DFT results

alpha-germanium, nitrogen interstitial defect (N$_\text{i}$); DD-RSH-CAM (remark: a further charge may be stable; a lower state may be missing; this method missed its lab check); highest stable charge q 0.00 e; lowest stable charge state q -1 e
YAG (YAG) in Ia-3d, cubic, molybdenum-for-yttrium substitution (Mo$_\text{Y}$); DD-RSH-CAM; highest stable charge q 3 e; lowest stable charge state q -1 e
magnesium aluminate spinel, arsenic-for-aluminum substitution (As$_\text{Al}$); r²SCAN with HSE06 band edges; highest stable charge q 2 e; lowest stable charge state q -4 e
rutile SnO2 in P42/mnm, C on Sn's site; HSE; highest stable charge q 1 e; lowest stable charge state q 0.00 e
indium gallium zinc oxide (ZnInGaO$_{4}$) in R3m, rhombohedral, rhenium-for-gallium substitution (Re$_\text{Ga}$); r²SCAN with HSE06 band edges (remark: a further charge may be stable); highest stable charge q 4 e; lowest stable charge state q 0.00 e
α-arsenic selenide, nitrogen-for-selenium substitution (N$_\text{Se}$), 4e site, 2-fold As coordination, ⟨d⟩ = 2.41 Å; HSE (remark: not checked against measurements); highest stable charge q 1 e; lowest stable charge state q -1 e
hexagonal lanthana, chlorine-for-oxygen substitution (Cl$_\text{O}$), Wyckoff 1a site, coordinated by 6 La and 6 O, mean neighbour distance 2.94 Å; r²SCAN with HSE06 band edges (remark: a lower state may be missing; a further charge may be stable; this method missed its lab check); highest stable charge q 1 e
wurtzite ZnO in P63mc, interstitial K; DD-RSH-CAM (remark: a lower state may be missing; this method missed its lab check); highest stable charge q 1 e; lowest stable charge state q 0.00 e
γ-InSe in R3m, Sn on Se's site, on the 3a site with 3 In neighbours at a mean 2.65 Å; HSE (remark: a further charge may be stable); highest stable charge q 0.00 e
baddeleyite (zirconium dioxide), molybdenum interstitial defect (Mo$_\text{i}$); DD-RSH-CAM (remark: a lower state may be missing; a further charge may be stable; this method missed its lab check); highest stable charge q 6 e; lowest stable charge state q 0.00 e
zinc-blende indium antimonide in F-43m, cubic, ruthenium-for-indium substitution (Ru$_\text{In}$); DD-RSH-CAM (remark: this method missed its lab check); highest stable charge q 1 e; lowest stable charge state q 0.00 e
ScAl$_{7}$N$_{8}$ in Cm, monoclinic, chlorine interstitial defect (Cl$_\text{i}$), chemically ordered alloy; HSE (remark: a lower state may be missing; the guest may have taken a host atom's site; this method missed its lab check); highest stable charge q 3 e
cubic calcium fluoride, oxygen-for-fluorine substitution (O$_\text{F}$); HSE (remark: the carriers may be the host's own; a charge may not be stable; not checked against measurements); highest stable charge q 2 e
rhombohedral YOF in R-3m, C on O's site; r²SCAN with HSE06 band edges; highest stable charge q 6 e; lowest stable charge state q -2 e
2H-molybdenum disulphide, tin-for-molybdenum substitution (Sn$_\text{Mo}$); HSE; highest stable charge q 0.00 e; lowest stable charge state q -2 e
zinc-blende aluminum antimonide, carbon-for-aluminum substitution (C$_\text{Al}$); HSE (remark: this method missed its lab check); highest stable charge q 1 e; lowest stable charge state q -1 e